Computed values

A neutral Pb vacancy (site 1 of 3) in Pb4Sn4Se3Te5 (Cm) (32-atom cell, from the pure elements) was studied in GAM (remark: doubtful: it includes the strain energy of another functional's geometry), where its defect formation energy equals 0.9 eV.

Within rVV10, an ultrathin sheet of Sr2TeBr2 (R-3m, #166) (2L) is found to have a cleavage energy of 0.2 J/m2.